Computed values

When magnesium on the hafnium site complexed with an oxygen monovacancy in monoclinic HfO$_{2}$ (O site with Hf coordination number 3 and average bond distance 2.08 Å, supercell moment 1 μB for charge -1, 0 μB for charge -2, metastable atomic arrangement for charge -2) is calculated with r2SCAN, the configuration-coordinate difference ΔQ between the q = -1 and q = -2 equilibrium geometries is 2.76 amu^½ Å and the largest atom displacement on changing charge state, -1/-2 is 0.15 Å.
We ran HISS on silicon on the gallium site complexed with an interstitial fluorine atom in monoclinic indium gallium zinc oxide (InGaZnO$_{4}$) [P2/m, no. 10] (cation-ordered structure, total magnetic moment 1 μB for q = +1 and 0 μB for q = 0, metastable configuration at q = 0) (remark: the same atoms are lower as another defect) and found that its configuration-coordinate difference ΔQ between the q = +1 and q = 0 equilibrium geometries is 7.77 amu^½ Å and its largest atom displacement on changing charge state, +1/0 is 0.75 Å.
When As on O's site in alpha-Al2O3 [R-3c] (net spin 1 μB at charge +2 and 0 μB at charge +1) is calculated with HSE06 (remark: one charge is never the lowest (negative U)), the configuration-coordinate difference ΔQ between the q = +2 and q = +1 equilibrium geometries is 2.32 amu^½ Å and the largest atom displacement on changing charge state, +2/+1 is 0.18 Å.